Calculated properties

BiNiTe (Pmn21), (100) face, 11.9 Å thick film by DFT (r2SCAN) -> mean nearest-neighbour distance 2.525 angstrom, geometric slab thickness excluding atomic radii 10.03 angstrom, smallest interatomic separation 2.406 angstrom
In2O5V (Cmcm), (001) face, 10.3 Å thick film by DFT (r2SCAN) -> mean nearest-neighbour distance 1.924 angstrom, geometric slab thickness excluding atomic radii 8.296 angstrom, smallest interatomic separation 1.676 angstrom
ordered Mg0.5Cd0.5S (Pmmn), (010) face, 13.2 Å thick film by hybrid DFT (HSE06) -> mean nearest-neighbour distance 2.604 angstrom, geometric slab thickness excluding atomic radii 10.81 angstrom, smallest interatomic separation 2.499 angstrom
AsNi3S (Pmc21), (010) face, 12.9 Å thick film by DFT (r2SCAN) -> mean nearest-neighbour distance 2.200 angstrom, geometric slab thickness excluding atomic radii 11.27 angstrom, smallest interatomic separation 2.150 angstrom
LaPd4Sn2 (I4/mcm), (101) face, 14.6 Å thick film by DFT (r2SCAN) -> mean nearest-neighbour distance 2.710 angstrom, geometric slab thickness excluding atomic radii 13.97 angstrom, smallest interatomic separation 2.614 angstrom
N5TaY4 (I4), (110) face, 5.3 Å thick film by DFT (r2SCAN) -> mean nearest-neighbour distance 2.171 angstrom, geometric slab thickness excluding atomic radii 4.051 angstrom, smallest interatomic separation 2.024 angstrom
Pt3Se10Zr2 (C2/m), 2D sheet, layer number N = 1 by r2SCAN+D3(BJ) -> mean nearest-neighbour distance 2.560 angstrom, vertical distance between the top and bottom atoms 3.369 angstrom, unit-cell parameter a 3.735 angstrom, lattice parameter b 31.31 angstrom
Hf2N2Zr (R3m), (11-20) face, 11.2 Å thick film by DFT (r2SCAN) -> mean nearest-neighbour distance 2.154 angstrom, geometric slab thickness excluding atomic radii 9.634 angstrom, smallest interatomic separation 2.013 angstrom
Co2IrTi3 (P-3m1), (10-10) face, 11.0 Å thick film by DFT-PBEsol -> mean nearest-neighbour distance 2.448 angstrom, geometric slab thickness excluding atomic radii 9.663 angstrom, smallest interatomic separation 2.274 angstrom
CaPdAlSi2 (I-4m2), (100) surface, 4.1 Å film by DFT (r2SCAN) -> mean nearest-neighbour distance 2.544 angstrom, geometric slab thickness excluding atomic radii 2.297 angstrom, smallest interatomic separation 2.385 angstrom
Ag5MgSr (I-4m2), (100) face, 10.8 Å thick film by DFT (r2SCAN) -> mean nearest-neighbour distance 2.823 angstrom, geometric slab thickness excluding atomic radii 9.864 angstrom, smallest interatomic separation 2.727 angstrom
VW2Si6 (C222), (001) surface, 12.9 Å film by DFT (r2SCAN) -> mean nearest-neighbour distance 2.470 angstrom, geometric slab thickness excluding atomic radii 10.90 angstrom, smallest interatomic separation 2.414 angstrom